{"compound": "antifluorite Li2O(111) deposited on trigonal Pr2O3(0001)", "method": "r2SCAN+rVV10", "ideal work of separation (W_sep) [J m-2]": 0.532, "minimum interfacial distance [angstrom]": 1.97, "dipole potential step across the interface [eV]": -0.823}
{"compound": "bcc Cs(110) deposited on cubic HfW2(110)", "method": "r2SCAN+rVV10", "ideal work of separation (W_sep) [J m-2]": 1.00, "minimum interfacial distance [angstrom]": 3.72, "work function of the film minus that of the substrate [eV]": -2.09}
{"compound": "Pt(001) on a HfSiO4(100) (zircon structure) substrate", "method": "r2SCAN+rVV10", "remark": "this method failed a lab check: a work of adhesion's change between two substrates", "separation work [J m-2]": 1.08, "work of adhesion W_ad (at most 2γ_metal) [J m-2]": 1.08, "wetting angle [deg]": 125}
{"compound": "Fm-3m Xe(100) on P4/mmm K2PdCl4(001)", "method": "r2SCAN+rVV10", "ideal work of separation (W_sep) [J m-2]": 0.116, "minimum interfacial distance [angstrom]": 3.55, "dipole potential step across the interface [eV]": 0.325}
{"compound": "tetragonal SnO2(101) deposited on orthorhombic PbCl2(101)", "method": "r2SCAN+rVV10", "ideal work of separation (W_sep) [J m-2]": 0.763, "minimum interfacial distance [angstrom]": 2.39, "dipole potential step across the interface [eV]": 0.534}
{"compound": "cubic KZnF3(100) deposited on orthorhombic CsPbBr3(010)", "method": "r2SCAN+rVV10", "ideal work of separation (W_sep) [J m-2]": 0.898, "minimum interfacial distance [angstrom]": 2.54, "dipole potential step across the interface [eV]": -0.638}
{"compound": "cubic KCl(100) deposited on rhombohedral KBrO3(11-20)", "method": "r2SCAN+rVV10", "ideal work of separation (W_sep) [J m-2]": 0.238, "minimum interfacial distance [angstrom]": 2.63, "dipole potential step across the interface [eV]": -0.134}
{"compound": "cubic VH2(111) deposited on hexagonal AlN(0001)A, fit 3", "method": "r2SCAN+rVV10", "remark": "this method failed a lab check: work of separation", "ideal work of separation (W_sep) [J m-2]": 2.41}
{"compound": "P-3m1 Mg3Sb2(0001) on P-6m2 GaSe(0001)", "method": "r2SCAN+rVV10", "ideal work of separation (W_sep) [J m-2]": 0.345, "minimum interfacial distance [angstrom]": 2.94, "dipole potential step across the interface [eV]": -0.901}
{"compound": "I41/a CaWO4(001) on Fm-3m KF(100)", "method": "r2SCAN+rVV10", "ideal work of separation (W_sep) [J m-2]": 0.610, "minimum interfacial distance [angstrom]": 2.31, "dipole potential step across the interface [eV]": 2.08}
{"compound": "tetragonal ZnF2(100) deposited on zircon-type NbBO4(110)", "method": "r2SCAN+rVV10", "ideal work of separation (W_sep) [J m-2]": 1.82, "minimum interfacial distance [angstrom]": 1.88, "dipole potential step across the interface [eV]": -0.301}
{"compound": "trigonal MgI2(0001) deposited on trigonal SrZn2As2(0001), fit 2", "method": "r2SCAN+rVV10", "ideal work of separation (W_sep) [J m-2]": 0.238, "minimum interfacial distance [angstrom]": 3.42, "dipole potential step across the interface [eV]": -0.387}